## Na4Hg4Te3Se (Cm)
HSE06 results
remark: doubtful: it includes the strain energy of another functional's geometry
mixing energy relative to NaHgSe and NaHgTe in the C2/m structure: 2.144 meV per atom